1. CsKTl2I4 [P2/m]: r²SCAN+rVV10 theoretical minimum vertical band gap in the presence of SOC 2.87 eV